crystal & symmetry & system & theory & result \\
\hline
Cr4AlSnC2 & P-6m2 & -2.4% biaxial strain in the (0001) plane & GGA-PBEsol & average volume per atom 11.2 Å³ per atom \\
Co3Pt2Si10 & I4/mmm & - & PET-OMat-S (machine-learned potential) & softest optical mode frequency at q = 0 (negative if unstable) 55.91 cm-1 \\
InN6Sc5 & P2/m & biaxially strained by +2.4% in the (001) plane & MACE-MPA-0 (machine-learned potential) & E(ε) − E(0) 18.12 meV per atom; direction-averaged in-plane stress σ_ip (positive for tension) 9.938 GPa \\
AlLa2LuO6 & C2/m & under uniaxial strain of -0.8% in the [001] direction & PBE+D3 & electron band mass 0.82 m_0 \\